DFT results

When a Ga atom (bonded to 4 O at 1.84 to 1.91 Å) in amorphous InGaZnO<sub>4</sub> generated with a cooling rate of 270 K/ps (non-defective cell, melt-quench realization 5) is calculated with HSE06 on r2SCAN geometries (remark: such values missed their lab check; a learned potential made the glass), the gallium-71 quadrupolar coupling C_Q is 18.7 MHz.